Computed values

Pd9Al16 [Fm-3m] by r2SCAN, from the optical spectrum → plasma frequency of the Drude term 5.89 eV
Hg2Cd [I4/mmm, #139] by r2SCAN+rVV10, from the optical spectrum → plasma frequency of the Drude term 7.91 eV
BaIn6 [R-3m, #166] by r2SCAN, from the optical spectrum → plasma frequency of the Drude term 3.97 eV
SrSbSeF [P4/nmm, #129] by r2SCAN, from the optical spectrum → plasma frequency of the Drude term 4.58 eV
CaPd2In [Fm-3m, #225], wavelength: 633, thickness: 10 by PBE, from the optical spectrum → plasma frequency of the Drude term 6.65 eV
Ca2ZnAl3 [R-3m], wavelength: 555, thickness: 10 by PBEsol, from the optical spectrum → plasma frequency of the Drude term 5.97 eV
BaAlSn [P-6m2, #187] by r2SCAN, from the optical spectrum → plasma frequency of the Drude term 3.35 eV
LuPdGa [Pnma, #62] by r2SCAN, from the optical spectrum → plasma frequency of the Drude term 4.44 eV
SrPdP [P63/mmc] by r2SCAN+rVV10, from the optical spectrum → plasma frequency of the Drude term 4.85 eV
ScCuGe [P-62m] by r2SCAN+rVV10, from the optical spectrum → plasma frequency of the Drude term 1.89 eV
TaNCl [Pmmn, #59] by r2SCAN+rVV10, from the optical spectrum → plasma frequency of the Drude term 4.15 eV
scandium(II) iodide [P-3m1, #164] by r2SCAN+rVV10, from the optical spectrum → plasma frequency of the Drude term 2.73 eV
ZrAlSb [Pnma], wavelength: 633, thickness: 10 by PBEsol, from the optical spectrum → plasma frequency of the Drude term 2.12 eV
KZr3C2O2 [P3m1, #156], wavelength: 633, thickness: 10 by PBEsol, from the optical spectrum → plasma frequency of the Drude term 3.73 eV
SrAu2 [P6/mmm, #191] by r2SCAN+rVV10, from the optical spectrum → plasma frequency of the Drude term 5.30 eV
Ba4Cd21Te5 [P321, #150], wavelength: 633, thickness: 10 by r2SCAN+rVV10, from the optical spectrum → plasma frequency of the Drude term 3.11 eV
Y3Pd4 [R-3, #148] by r2SCAN, from the optical spectrum → plasma frequency of the Drude term 2.95 eV
Mg6Ta2SiC [P3m1, #156] by r2SCAN, from the optical spectrum → plasma frequency of the Drude term 3.78 eV
YPdIn2 [Cmcm, #63] by r2SCAN, from the optical spectrum → plasma frequency of the Drude term 3.85 eV
YZn5 [P6/mmm, #191] by r2SCAN, from the optical spectrum → plasma frequency of the Drude term 5.37 eV
BaNiBeP2 [I-4m2, #119], wavelength: 800, thickness: 10 by PBEsol, from the optical spectrum → plasma frequency of the Drude term 4.18 eV
Li4H3 [P4/mmm, #123] by r2SCAN, from the optical spectrum → plasma frequency of the Drude term 2.95 eV
Li15Cu8Sn6 [R-3m, #166] by r2SCAN, from the optical spectrum → plasma frequency of the Drude term 4.69 eV
Rh3Te4 [C2/m] by r2SCAN, from the optical spectrum → plasma frequency of the Drude term 3.60 eV